Relaxed structures from a DFT study of interstitial H near the interface of HfSiO4 on Si(001)

They can include metastable forms and reference structures, such as a clean host or a free molecule. Learned potentials proposed many of the starting structures, and made any amorphous part.

A periodic cell (H5Hf19O88Si123, net moment 1 μB), relaxed in r2SCAN:
235
Lattice="10.8885 0 0 0 10.8885 0 -1.2979 0.0441 32.6726" pbc="T T T"
O 9.27 1.447 0.146
O 1.242 3.951 0.068
O 3.661 6.86 0.116
H 7.763 5.863 0.198
Si 4.851 5.757 0.403
Si 0.27 5.225 0.46
Si 5.623 10.277 0.458
Si 8.128 2.52 0.636
Si 7.474 8.759 0.572
Si 10.373 0.367 0.703
Si 2.573 7.937 0.727
Si 2.323 2.906 0.753
Si 6.911 6.58 1.224
Si 6.498 1.268 1.772
Si 9.374 4.172 1.765
Si 3.869 4.182 1.919
Si 3.852 9.551 1.857
Si 9.21 9.606 1.905
Si 1.082 1.427 2.042
Si 1.121 6.741 2.057
Si 7.939 5.509 3.098
Si 2.49 0.018 3.246
Si 5.215 2.715 3.159
Si 10.583 8.195 3.224
Si 7.876 0.063 3.292
Si 10.626 2.843 3.303
Si 5.108 8.237 3.337
Si 2.521 5.45 3.391
Si 6.583 4.124 4.497
Si 3.834 1.41 4.585
Si 9.251 1.448 4.617
Si 9.219 6.846 4.575
Si 1.1 9.545 4.577
Si 6.535 9.564 4.636
Si 1.106 4.119 4.698
Si 3.845 6.845 4.703
Si 10.631 0.049 5.931
Si 5.167 0.052 5.975
Si 2.469 2.73 5.995
Si 7.901 2.804 5.956
Si 5.238 5.451 5.952
Si 10.597 5.508 5.968
Si 2.441 8.219 5.996
Si 7.888 8.189 5.977
Si 1.096 1.374 7.345
Si 6.543 1.424 7.308
Si 3.844 4.115 7.311
Si 9.26 4.138 7.345
Si 1.072 6.854 7.331
Si 3.811 9.579 7.349
Si 9.271 9.571 7.295
Si 6.551 6.82 7.356
Si 7.901 0.038 8.648
Si 2.46 5.484 8.649
Si 2.45 0.032 8.726
Si -0.267 2.756 8.692
Si 5.192 2.769 8.679
Si 7.909 5.476 8.73
Si -0.275 8.219 8.679
Si 5.171 8.195 8.698
Si 3.843 1.416 10.039
Si 9.233 1.388 10.034
Si 1.122 4.129 10.028
Si 6.559 9.567 10.039
Si 6.528 4.11 10.078
Si 3.788 6.833 10.05
Si 9.27 6.867 10.058
Si 1.081 9.542 10.068
Si -0.304 0.019 11.384
Si 5.199 0.05 11.391
Si 7.864 2.714 11.428
Si 2.508 2.794 11.39
Si -0.238 5.501 11.379
Si 5.154 5.486 11.416
Si 2.435 8.179 11.439
Si 7.9 8.206 11.429
Si 1.118 1.392 12.635
Si 9.261 4.128 12.67
Si 3.844 9.57 12.726
Si 3.842 4.134 12.835
Si 1.082 6.817 12.833
Si 6.507 6.846 12.772
Si 9.244 9.571 12.809
Si 6.501 1.367 12.854
Si -0.217 2.766 13.934
Si 2.451 0.053 14.01
Si 7.864 5.412 14.048
Si 5.179 8.257 14.149
Si 5.162 2.756 14.248
Si 2.478 5.484 14.212
Si -0.311 8.185 14.173
Si 7.86 10.875 14.219
Si 9.33 1.46 15.3
Si 1.064 4.045 15.427
Si 9.097 6.833 15.439
Si 1.161 9.577 15.409
Si 3.675 1.389 15.514
Si 6.613 4.085 15.581
Si 3.865 6.881 15.556
Si 6.531 9.506 15.693
Si -0.12 0.205 16.616
Si -0.493 5.309 16.589
Si 5.632 5.884 16.72
Si 8.366 2.975 16.8
Si 2.741 8.533 16.829
Si 4.902 10.795 16.831
Si 2.021 2.454 16.898
Si 7.327 7.553 16.891
O 9.368 4.21 17.258
O 0.906 1.284 17.389
O 3.855 9.643 17.531
H 9.986 10.343 17.627
O 0.328 6.189 17.677
O 5.356 0.823 18.118
O 8.204 2.046 18.101
H 5.26 5.53 18.111
O 2.071 8.215 18.29
O 2.381 2.992 18.38
O 7.626 7.543 18.505
Hf 0.573 7.174 19.318
O 3.139 0.642 19.619
Si 4.772 0.999 19.61
O -0.327 0.453 19.84
O 9.899 8.566 19.776
Hf 3.185 9.415 19.898
Hf 8.824 1.723 19.961
Hf 1.503 2.095 19.977
O 9.802 5.887 20.007
O -0.128 3.26 20.145
O 4.146 7.731 20.093
O 5.078 2.447 20.232
O 4.317 5.044 20.248
O 7.495 0.387 20.303
O 1.933 6.255 20.33
O 1.257 9.218 20.344
O 8.309 3.64 20.449
Hf 8.231 7.29 20.37
Si -0.243 9.845 20.512
O 5.186 10.535 20.476
Si 9.702 4.389 20.719
Si 3.505 6.369 20.737
Si 4.224 3.618 21.006
O 2.685 3.165 21.095
O 7.584 8.987 21.276
Si 6.607 10.361 21.444
O 7.029 6.223 21.656
O 1.372 0.944 21.889
O 9.32 1.66 22.11
O 3.154 9.753 22.056
O -0.642 9.903 22.074
O 9.944 4.729 22.295
O 3.612 6.566 22.318
O 9.279 7.358 22.351
O 4.888 3.878 22.496
O 5.721 9.241 22.61
Si 2.651 0.289 22.716
O 6.901 0.566 22.656
O 3.826 1.342 22.911
Si 8.007 1.665 23.126
Si 9.644 6.03 23.224
Hf 7.33 8 23.199
Hf -0.196 0.392 23.32
Hf 6.535 5.037 23.324
Hf 4.116 8.188 23.329
O 7.322 3.106 23.37
O 5.722 6.961 23.905
O 2.064 7.987 24.019
O 8.233 5.894 24.055
O 1.839 10.896 24.106
Hf 4.565 2.671 24.188
O 0.026 6.179 24.186
O 8.891 0.989 24.355
O 7.824 9.134 24.666
Si 1.331 6.809 24.878
O 5.669 1.296 25.01
O -0.248 10.011 24.955
O 5.604 4.377 25.159
O 2.428 5.649 25.196
O 3.958 9.202 25.17
O 2.992 3.094 25.306
Hf 1.731 9.421 25.728
Hf 8.85 10.311 25.801
Si 2.508 4.368 26.185
O 0.959 7.663 26.203
Si 5.896 1.091 26.574
Si 4.516 9.266 26.695
O 7.428 0.664 26.918
O 1.048 4.253 26.909
O 9.813 1.159 26.951
O 5.65 8.172 27.068
O 5.037 10.733 27.081
Hf 5.7 4.417 27.198
O 1.174 10.596 27.23
O 5.616 2.489 27.298
O 3.569 4.587 27.422
O 8.968 9.158 27.407
O 3.151 9.092 27.531
O 7.615 4.712 27.717
Si 0.184 0.753 27.823
O 1.111 1.995 28.384
O 5.172 6.13 28.615
Si 5.787 7.637 28.619
Hf 8.384 1.087 28.68
Hf 0.576 4.081 28.757
O 9.548 3.2 28.872
Si 8.456 8.879 28.906
Si 8.629 4.595 28.972
O -0.942 5.605 29.044
O 7.371 7.662 29
O 3.518 0.828 29.061
O -0.614 0.292 29.193
O 5.239 3.799 29.541
O 7.816 10.254 29.463
Si 2.288 1.681 29.568
O 1.592 5.709 29.603
O 4.891 8.541 29.596
Hf 3.649 5.02 29.653
Hf 3.341 9.764 29.675
O 7.159 2.067 29.79
O -1.103 8.501 29.827
O 2.381 3.296 29.866
O 1.605 8.768 29.918
O 7.708 4.55 30.315
Si 6.536 3.398 30.429
Hf 0.161 7.005 30.382
O 1.555 0.667 30.612
Hf 0.184 10.089 30.744
O 3.87 5.328 31.54
O 3.84 10.265 31.577
O -0.948 6.089 31.72
H 6.649 8.673 31.836
O 6.122 3.193 31.97
O 0.423 8.407 32.055
O -1.037 10.776 32.065
H 1.742 2.249 32.34

A periodic cell (H5Hf19O88Si123, charge +1), relaxed in r2SCAN:
235
Lattice="10.8885 0 0 0 10.8885 0 -1.2979 0.0441 32.6726" pbc="T T T"
H 9.586 5.753 0.032
O 3.641 6.876 0.091
O 9.188 1.378 0.16
Si 0.158 5.585 0.258
Si 4.778 5.729 0.391
Si 5.586 10.183 0.43
Si 8.046 2.438 0.623
Si 7.375 8.579 0.625
Si 10.273 0.27 0.692
Si 1.751 3.044 0.73
O 0.364 3.997 0.667
Si 2.554 7.954 0.701
Si 6.381 1.212 1.725
Si 3.628 4.109 1.744
Si 6.393 6.798 1.79
Si 3.823 9.514 1.871
Si 9.097 9.53 1.893
Si 1.023 6.826 2.027
Si 0.949 1.321 2.063
Si 9.06 3.828 2.209
Si 5.032 2.675 3.05
Si 7.81 5.516 3.186
Si 2.434 10.856 3.238
Si 7.761 0.004 3.264
Si 2.39 5.417 3.301
Si 5.077 8.098 3.281
Si 10.493 8.2 3.25
Si 10.575 2.665 3.493
Si 6.438 4.011 4.483
Si 3.75 1.374 4.575
Si 9.166 6.82 4.618
Si 1.029 9.517 4.595
Si 6.436 9.497 4.621
Si 9.107 1.3 4.706
Si 1.048 4.098 4.716
Si 3.734 6.774 4.66
Si 5.138 5.407 5.94
Si 2.408 2.696 6.001
Si 7.779 2.732 5.972
Si 10.526 5.462 5.993
Si 2.368 8.159 5.983
Si 7.81 8.16 5.99
Si 5.088 10.889 5.956
Si 10.563 10.859 5.988
Si 6.449 1.35 7.329
Si 3.782 4.062 7.327
Si 9.166 4.085 7.338
Si 1.01 6.81 7.342
Si 6.468 6.774 7.344
Si 3.732 9.531 7.338
Si 9.198 9.504 7.337
Si 1.023 1.344 7.354
Si -0.345 2.721 8.694
Si 5.124 2.718 8.697
Si 2.403 5.444 8.658
Si 7.832 5.436 8.726
Si -0.335 8.163 8.704
Si 5.1 8.158 8.693
Si 2.383 10.881 8.722
Si 7.834 10.88 8.667
Si 9.17 1.348 10.043
Si 1.057 4.088 10.03
Si 6.493 9.519 10.047
Si 3.774 1.369 10.05
Si 6.467 4.067 10.082
Si 3.731 6.795 10.055
Si 9.203 6.814 10.066
Si 1.022 9.505 10.073
Si 7.812 2.68 11.434
Si 2.448 2.758 11.396
Si -0.292 5.462 11.386
Si 5.103 5.451 11.418
Si 2.384 8.146 11.443
Si 7.846 8.166 11.435
Si -0.356 10.875 11.389
Si 5.143 10.901 11.398
Si 1.065 1.357 12.646
Si 9.212 4.089 12.679
Si 3.795 9.533 12.733
Si 3.793 4.102 12.835
Si 1.034 6.784 12.834
Si 6.46 6.806 12.779
Si 9.196 9.538 12.809
Si 6.452 1.334 12.857
Si -0.262 2.736 13.947
Si 2.409 0.023 14.015
Si 7.825 5.381 14.057
Si 5.124 2.732 14.248
Si 2.439 5.46 14.214
Si -0.351 8.158 14.173
Si 5.14 8.225 14.151
Si 7.82 10.848 14.219
Si 9.285 1.431 15.312
Si 1.029 4.021 15.428
Si 9.064 6.806 15.439
Si 1.121 9.547 15.413
Si 3.645 1.364 15.508
Si 6.576 4.058 15.592
Si 3.832 6.854 15.56
Si 6.5 9.475 15.688
Si -0.155 0.179 16.62
Si -0.515 5.295 16.597
Si 5.602 5.864 16.727
Si 8.338 2.959 16.815
Si 2.72 8.519 16.827
Si 4.885 10.778 16.823
Si 1.995 2.428 16.89
Si 7.305 7.53 16.897
O 9.339 4.2 17.259
O 0.882 1.259 17.367
O 3.834 9.633 17.52
H 9.96 10.327 17.646
O 0.313 6.178 17.677
O 5.363 0.801 18.104
O 8.199 2.042 18.126
H 5.227 5.507 18.116
O 2.063 8.205 18.29
O 2.372 2.966 18.367
O 7.633 7.532 18.505
Hf 0.591 7.157 19.322
O 3.167 0.638 19.626
Si 4.801 0.992 19.605
O 9.928 8.564 19.78
O -0.295 0.451 19.854
Hf 3.204 9.412 19.897
Hf 8.857 1.726 19.974
Hf 1.536 2.097 19.996
O 9.824 5.88 20.017
O 4.17 7.73 20.061
O 5.112 2.445 20.212
O -0.103 3.256 20.155
O 4.353 5.048 20.231
O 7.532 0.388 20.317
O 1.963 6.246 20.326
Hf 8.263 7.293 20.363
O 1.285 9.209 20.361
O 8.338 3.638 20.484
Si -0.213 9.841 20.521
O 5.224 10.533 20.475
Si 9.734 4.386 20.738
Si 3.538 6.371 20.72
Si 4.271 3.622 20.991
O 2.732 3.169 21.092
O 7.63 8.987 21.279
Si 6.643 10.355 21.445
O 7.073 6.233 21.659
O 1.423 0.949 21.898
O 9.353 1.665 22.129
O 3.197 9.748 22.056
O -0.604 9.909 22.087
O -0.887 4.73 22.308
O 3.661 6.581 22.3
O 9.329 7.359 22.359
O 4.951 3.888 22.471
O 5.766 9.233 22.609
Si 2.708 0.288 22.715
O 6.941 0.545 22.672
O 3.899 1.326 22.903
Si 8.04 1.648 23.143
Si 9.706 6.035 23.234
Hf 7.385 8.003 23.201
Hf -0.146 0.401 23.323
Hf 6.586 5.051 23.313
Hf 4.167 8.186 23.328
O 7.301 3.065 23.4
O 5.774 6.956 23.906
O 2.128 7.991 24.038
Hf 4.709 2.638 24.149
O 8.288 5.883 24.055
O 1.895 10.901 24.105
O 0.09 6.185 24.2
O 8.936 0.984 24.371
O 7.886 9.122 24.681
Si 1.398 6.807 24.898
O -0.182 10.019 24.966
O 5.745 1.256 25.051
O 5.695 4.383 25.161
O 2.517 5.664 25.209
O 4.026 9.243 25.165
O 3.144 3.104 25.265
Hf 1.786 9.434 25.716
Hf 8.911 10.304 25.805
Si 2.641 4.356 26.159
O 1.025 7.671 26.22
Si 5.975 1.084 26.615
Si 4.59 9.288 26.684
O 1.174 4.2 26.865
O 7.5 0.624 26.954
O -0.995 1.18 26.968
O 5.748 8.213 27.046
O 5.07 10.757 27.145
Hf 5.82 4.426 27.172
O 1.292 10.655 27.216
O 5.77 2.495 27.34
O 3.691 4.558 27.418
O 9.079 9.167 27.417
O 3.231 9.068 27.527
O 7.733 4.766 27.684
Si 0.281 0.786 27.824
O 1.187 2.019 28.444
O 5.278 6.152 28.58
Si 5.894 7.659 28.588
Hf 8.478 1.103 28.686
Hf 0.708 4.125 28.714
O 9.678 3.271 28.84
Si 8.772 4.669 28.917
Si 8.558 8.896 28.911
O -0.794 5.683 28.963
O 7.47 7.68 28.989
O -0.517 0.3 29.192
O 3.539 0.852 29.158
O 1.801 5.793 29.42
O 7.914 10.273 29.472
O 5.391 3.838 29.57
Hf 3.788 5.041 29.637
O 5.003 8.557 29.579
Hf 3.442 9.76 29.605
Si 2.323 1.727 29.67
O -1.018 8.515 29.844
O 7.331 2.116 29.868
O 2.473 3.351 29.906
O 1.669 8.844 29.871
Hf 0.412 7.095 30.206
O 7.87 4.634 30.283
Si 6.708 3.476 30.438
O 1.552 0.802 30.765
Hf 0.24 10.16 30.788
O 3.971 5.401 31.554
O -0.256 5.88 31.6
O 3.821 10.19 31.556
H 6.521 8.235 31.932
H 0.718 2.723 31.993
O 6.281 3.341 31.998
O 0.471 8.457 32.01
O -1.087 10.754 32.06

A periodic cell (H5Hf19O88Si123, charge -1), relaxed in r2SCAN:
235
Lattice="10.8885 0 0 0 10.8885 0 -1.2979 0.0441 32.6726" pbc="T T T"
O 0.759 3.791 0.086
O 3.673 6.923 0.097
O 9.204 1.442 0.189
Si 0.133 5.341 0.232
Si 4.8 5.776 0.443
Si 5.603 10.247 0.496
Si 10.307 0.353 0.704
Si 8.129 2.582 0.698
Si 2.008 2.917 0.694
Si 2.535 7.941 0.73
Si 7.373 8.612 0.668
Si 6.446 1.278 1.741
Si 3.685 4.14 1.812
Si 6.423 6.817 1.843
Si 9.344 4.181 1.9
Si 3.805 9.531 1.887
Si 9.137 9.562 1.883
Si 0.988 6.711 1.955
Si 0.968 1.393 2.102
Si 5.07 2.687 3.095
Si 7.816 5.419 3.166
Si 10.495 8.142 3.203
Si 7.792 0.026 3.271
Si 2.381 5.423 3.321
Si 5.071 8.118 3.295
Si 2.41 10.866 3.256
Si 10.485 2.772 3.388
Si 6.433 4.061 4.513
Si 3.745 1.381 4.579
Si 9.128 6.798 4.578
Si 1.006 9.491 4.573
Si 6.448 9.516 4.618
Si 9.147 1.36 4.667
Si 1.019 4.078 4.691
Si 3.721 6.79 4.671
Si 5.089 0.011 5.956
Si 2.389 2.703 5.995
Si 7.78 2.742 5.96
Si 5.108 5.404 5.954
Si 10.518 5.471 5.967
Si 2.353 8.168 5.986
Si 7.81 8.156 5.975
Si 10.544 10.864 5.955
Si 1.013 1.334 7.338
Si 6.451 1.366 7.323
Si 3.751 4.072 7.335
Si 9.165 4.092 7.326
Si 0.992 6.811 7.337
Si 6.456 6.779 7.336
Si 3.727 9.539 7.334
Si 9.191 9.512 7.321
Si 5.112 2.725 8.69
Si 10.537 2.72 8.682
Si 2.376 5.446 8.665
Si 7.825 5.44 8.716
Si 5.093 8.161 8.69
Si 10.541 8.169 8.696
Si 2.376 10.885 8.718
Si 7.825 10.882 8.66
Si 3.766 1.375 10.047
Si 9.162 1.351 10.036
Si 1.039 4.088 10.034
Si 6.484 9.524 10.045
Si 6.459 4.072 10.076
Si 3.719 6.798 10.052
Si 9.193 6.818 10.061
Si 1.014 9.506 10.069
Si 5.133 0.016 11.397
Si 7.803 2.684 11.43
Si 2.438 2.76 11.396
Si -0.311 5.462 11.389
Si 5.093 5.454 11.415
Si 2.374 8.149 11.442
Si 7.836 8.169 11.433
Si -0.365 10.878 11.386
Si 1.056 1.358 12.646
Si 9.199 4.091 12.684
Si 3.785 9.536 12.734
Si 3.784 4.104 12.835
Si 1.022 6.785 12.833
Si 6.45 6.808 12.779
Si 9.188 9.54 12.809
Si 6.443 1.337 12.856
Si -0.271 2.737 13.948
Si 2.399 0.024 14.018
Si 7.813 5.382 14.063
Si 2.429 5.461 14.214
Si -0.361 8.159 14.175
Si 5.131 8.228 14.152
Si 7.811 10.85 14.22
Si 5.115 2.733 14.251
Si 9.278 1.432 15.314
Si 1.022 4.02 15.432
Si 9.056 6.806 15.446
Si 1.113 9.547 15.419
Si 3.635 1.363 15.513
Si 6.566 4.058 15.6
Si 3.823 6.856 15.562
Si 6.492 9.475 15.694
Si -0.163 0.181 16.624
Si -0.524 5.292 16.599
Si 5.592 5.866 16.733
Si 8.331 2.957 16.817
Si 2.713 8.518 16.831
Si 4.876 10.778 16.827
Si 1.988 2.427 16.896
Si 7.297 7.529 16.907
O 9.332 4.197 17.268
O 0.872 1.261 17.379
O 3.826 9.633 17.537
O 0.305 6.17 17.687
H 9.951 10.333 17.653
O 5.355 0.801 18.111
O 8.197 2.038 18.13
H 5.216 5.516 18.123
O 2.061 8.197 18.299
O 2.367 2.96 18.378
O 7.624 7.526 18.518
Hf 0.587 7.149 19.327
O 3.164 0.633 19.636
Si 4.797 0.988 19.613
O 9.928 8.557 19.784
O -0.29 0.443 19.856
Hf 3.202 9.406 19.902
Hf 8.859 1.715 19.975
Hf 1.533 2.088 20.005
O 9.82 5.874 20.025
O 4.165 7.722 20.076
O 5.109 2.439 20.225
O -0.1 3.255 20.164
O 7.534 0.375 20.313
O 4.351 5.039 20.251
O 1.96 6.237 20.332
Hf 8.254 7.283 20.377
O 1.285 9.201 20.37
O 8.338 3.628 20.477
Si -0.214 9.833 20.528
O 5.224 10.53 20.48
Si 9.728 4.379 20.744
Si 3.533 6.363 20.736
Si 4.269 3.613 21.012
O 2.728 3.164 21.103
O 7.627 8.983 21.287
Si 6.644 10.354 21.454
O 7.071 6.221 21.667
O 1.419 0.939 21.904
O 9.363 1.653 22.119
O 3.198 9.749 22.061
O -0.607 9.898 22.089
O 9.989 4.726 22.315
O 3.652 6.572 22.314
O 9.326 7.355 22.359
O 4.947 3.875 22.493
O 5.766 9.24 22.617
Si 2.704 0.286 22.728
O 6.943 0.562 22.664
O 3.885 1.335 22.913
Si 8.055 1.655 23.139
Si 9.699 6.035 23.239
Hf 7.382 8.002 23.215
Hf -0.145 0.381 23.34
Hf 6.587 5.033 23.346
Hf 4.164 8.186 23.339
O 7.363 3.094 23.385
O 5.771 6.96 23.912
O 2.126 7.992 24.038
O 8.285 5.896 24.068
O 1.895 10.896 24.119
Hf 4.648 2.66 24.19
O 0.087 6.187 24.194
O 8.943 0.982 24.365
O 7.885 9.137 24.674
Si 1.394 6.811 24.897
O 5.739 1.288 25.029
O -0.189 10.006 24.964
O 5.672 4.375 25.163
O 2.504 5.659 25.201
O 4.034 9.227 25.161
O 3.078 3.101 25.29
Hf 1.804 9.426 25.754
Hf 8.916 10.305 25.828
Si 2.603 4.371 26.186
O 1.018 7.666 26.22
Si 5.975 1.092 26.594
Si 4.58 9.284 26.694
O 7.502 0.649 26.932
O -1.004 1.176 26.947
O 1.137 4.24 26.884
O 5.722 8.195 27.057
O 5.09 10.752 27.102
Hf 5.789 4.429 27.221
O 1.251 10.648 27.214
O 5.736 2.497 27.315
O 3.671 4.574 27.415
O 9.055 9.15 27.418
O 3.202 9.106 27.504
O 7.712 4.763 27.678
Si 0.262 0.797 27.828
O 1.192 2.033 28.4
O 5.249 6.165 28.617
Si 5.863 7.672 28.615
Hf 8.464 1.118 28.693
Hf 0.685 4.134 28.745
O 9.649 3.249 28.831
Si 8.746 4.65 28.923
Si 8.544 8.895 28.927
O -0.822 5.661 28.977
O 7.443 7.69 29.003
O 3.595 0.889 29.088
O -0.539 0.331 29.191
O 1.799 5.783 29.407
O 5.366 3.838 29.537
O 7.895 10.28 29.454
Si 2.353 1.725 29.601
O 4.967 8.596 29.569
Hf 3.76 5.052 29.693
Hf 3.424 9.826 29.696
O 7.276 2.104 29.836
O 2.459 3.342 29.9
O -1.03 8.531 29.855
O 1.689 8.842 29.892
O 7.827 4.604 30.265
Hf 0.414 7.089 30.254
Si 6.661 3.454 30.45
O 1.621 0.7 30.627
Hf 0.215 10.142 30.793
O 3.963 5.408 31.585
O -0.153 5.942 31.633
O 3.868 10.258 31.593
O 6.227 3.308 31.988
H 6.478 8.262 31.961
O 0.48 8.511 32.038
O -1.068 10.845 32.044
H 1.386 2.276 32.246
H 8.459 5.885 32.313

A periodic cell (H5Hf19O88Si123, net moment 1 μB), relaxed in r2SCAN:
235
Lattice="10.8885 0 0 0 10.8885 0 -1.2979 0.0441 32.6726" pbc="T T T"
O 3.656 6.886 0.099
O 9.209 1.423 0.181
Si 0.252 5.432 0.181
O 0.656 3.854 0.342
Si 4.8 5.751 0.422
Si 5.582 10.209 0.466
Si 10.301 0.322 0.704
Si 8.081 2.509 0.656
Si 1.971 2.933 0.733
Si 2.537 7.934 0.704
Si 7.369 8.596 0.654
Si 6.414 1.238 1.728
Si 3.696 4.123 1.808
Si 6.403 6.814 1.83
Si 3.796 9.511 1.88
Si 9.122 9.548 1.883
Si 1.002 6.734 1.984
Si 0.97 1.352 2.098
Si 9.122 3.991 2.113
Si 5.068 2.671 3.096
Si 7.753 5.468 3.235
Si 10.486 8.15 3.215
Si 7.781 0.015 3.266
Si 2.395 5.413 3.32
Si 5.062 8.11 3.295
Si 2.415 10.845 3.263
Si 10.535 2.723 3.444
Si 6.406 4.04 4.545
Si 3.744 1.37 4.585
Si 9.136 6.808 4.605
Si 1.004 9.485 4.586
Si 6.439 9.509 4.62
Si 9.13 1.335 4.686
Si 1.035 4.089 4.711
Si 3.72 6.784 4.679
Si 2.393 2.694 6.005
Si 7.779 2.735 5.975
Si 5.093 5.4 5.976
Si 10.516 5.465 5.985
Si 2.35 8.159 5.995
Si 7.801 8.158 5.988
Si 5.086 10.891 5.963
Si 10.541 10.852 5.972
Si 1.01 1.331 7.346
Si 6.446 1.357 7.333
Si 9.163 4.087 7.34
Si 0.991 6.807 7.349
Si 6.452 6.774 7.347
Si 3.724 9.533 7.341
Si 9.184 9.507 7.337
Si 3.743 4.064 7.353
Si 5.111 2.72 8.7
Si 10.536 2.716 8.692
Si 2.372 5.441 8.678
Si 7.823 5.436 8.725
Si 5.09 8.158 8.699
Si 10.537 8.164 8.706
Si 2.374 10.881 8.724
Si 7.821 10.879 8.672
Si 9.159 1.348 10.044
Si 1.035 4.083 10.044
Si 3.763 1.37 10.054
Si 6.456 4.069 10.084
Si 3.716 6.795 10.059
Si 9.19 6.815 10.07
Si 1.011 9.504 10.075
Si 6.48 9.52 10.053
Si 7.801 2.682 11.436
Si 2.437 2.757 11.402
Si -0.313 5.46 11.396
Si 5.091 5.452 11.421
Si 2.371 8.147 11.447
Si 7.834 8.167 11.439
Si -0.366 10.875 11.391
Si 5.131 10.902 11.404
Si 1.054 1.357 12.65
Si 9.196 4.089 12.689
Si 3.782 9.533 12.738
Si 3.782 4.102 12.839
Si 1.021 6.784 12.837
Si 6.448 6.806 12.783
Si 9.186 9.538 12.812
Si 6.441 1.335 12.86
Si 2.398 0.023 14.02
Si -0.273 2.736 13.951
Si 7.811 5.382 14.065
Si 2.428 5.46 14.217
Si -0.361 8.159 14.177
Si 5.129 8.226 14.154
Si 7.811 10.85 14.222
Si 5.115 2.734 14.253
Si 9.277 1.432 15.318
Si 1.02 4.021 15.432
Si 9.055 6.806 15.445
Si 1.111 9.548 15.42
Si 3.634 1.363 15.512
Si 6.564 4.059 15.601
Si 3.823 6.855 15.563
Si 6.49 9.475 15.691
Si -0.163 0.182 16.627
Si -0.524 5.295 16.6
Si 5.592 5.867 16.734
Si 8.329 2.961 16.817
Si 2.713 8.519 16.829
Si 4.877 10.779 16.824
Si 1.988 2.429 16.892
Si 7.296 7.532 16.901
O 9.331 4.201 17.266
O 0.874 1.262 17.379
O 3.826 9.635 17.531
O 0.307 6.175 17.683
H 9.952 10.331 17.654
O 5.358 0.803 18.105
O 8.193 2.044 18.13
H 5.218 5.517 18.125
O 2.061 8.202 18.296
O 2.369 2.968 18.371
O 7.625 7.534 18.512
Hf 0.587 7.156 19.324
O 3.165 0.64 19.63
Si 4.799 0.994 19.607
O 9.928 8.565 19.781
O -0.293 0.453 19.855
Hf 3.202 9.413 19.894
Hf 8.857 1.726 19.973
Hf 1.533 2.097 19.997
O 9.82 5.881 20.021
O 4.166 7.731 20.07
O 5.11 2.447 20.213
O -0.103 3.26 20.158
O 4.348 5.049 20.236
O 7.533 0.386 20.314
O 1.958 6.246 20.332
Hf 8.259 7.294 20.367
O 1.285 9.212 20.364
O 8.337 3.638 20.482
Si -0.213 9.842 20.523
O 5.224 10.536 20.476
Si 9.73 4.388 20.741
Si 3.533 6.371 20.728
Si 4.269 3.623 20.994
O 2.73 3.17 21.095
O 7.629 8.99 21.281
Si 6.644 10.36 21.447
O 7.072 6.234 21.66
O 1.422 0.949 21.9
O 9.359 1.665 22.122
O 3.198 9.752 22.056
O -0.604 9.909 22.087
O 9.997 4.733 22.311
O 3.656 6.578 22.307
O 9.329 7.363 22.358
O 4.951 3.889 22.474
O 5.767 9.242 22.61
Si 2.708 0.292 22.719
O 6.943 0.557 22.666
O 3.897 1.333 22.901
Si 8.047 1.657 23.138
Si 9.704 6.041 23.235
Hf 7.384 8.008 23.204
Hf -0.142 0.398 23.328
Hf 6.588 5.05 23.323
Hf 4.165 8.191 23.329
O 7.328 3.083 23.389
O 5.773 6.964 23.905
O 2.125 8.001 24.034
O 8.288 5.895 24.059
O 1.9 10.907 24.111
Hf 4.687 2.653 24.157
O 0.091 6.191 24.196
O 8.941 0.989 24.365
O 7.887 9.135 24.673
Si 1.399 6.816 24.893
O 5.749 1.278 25.032
O -0.181 10.019 24.962
O 5.686 4.386 25.155
O 2.52 5.672 25.195
O 4.031 9.239 25.158
O 3.12 3.11 25.264
Hf 1.799 9.437 25.733
Hf 8.917 10.311 25.808
Si 2.633 4.371 26.158
O 1.029 7.673 26.219
Si 5.982 1.096 26.596
Si 4.588 9.294 26.683
O 7.507 0.643 26.934
O 1.162 4.224 26.852
O -0.996 1.187 26.951
O 5.737 8.211 27.046
O 5.087 10.763 27.114
Hf 5.809 4.435 27.186
O 1.268 10.648 27.219
O 5.765 2.503 27.321
O 3.688 4.57 27.407
O 9.067 9.165 27.41
O 3.22 9.102 27.512
O 7.728 4.778 27.661
Si 0.273 0.798 27.822
O 1.199 2.034 28.404
O 5.265 6.169 28.595
Si 5.878 7.676 28.597
Hf 8.475 1.123 28.679
Hf 0.706 4.141 28.706
O 9.674 3.278 28.819
Si 8.768 4.678 28.896
O -0.797 5.692 28.931
Si 8.548 8.909 28.91
O 7.456 7.697 28.995
O 3.59 0.888 29.109
O -0.529 0.334 29.19
O 1.816 5.802 29.379
O 5.391 3.849 29.546
O 7.904 10.29 29.454
Si 2.351 1.735 29.613
O 4.985 8.591 29.567
Hf 3.437 9.811 29.645
Hf 3.784 5.052 29.662
O 7.32 2.127 29.848
O -1.022 8.54 29.835
O 2.47 3.355 29.888
O 1.679 8.85 29.855
Hf 0.433 7.12 30.17
O 7.86 4.64 30.253
Si 6.699 3.483 30.436
O 1.606 0.738 30.66
Hf 0.227 10.158 30.784
O -0.166 5.915 31.55
O 3.969 5.404 31.568
O 3.839 10.221 31.573
O 6.269 3.338 31.984
H 6.49 8.236 31.955
O 0.488 8.476 32.001
H 1.198 2.414 32.147
O -1.062 10.811 32.057
H 8.407 5.635 32.542
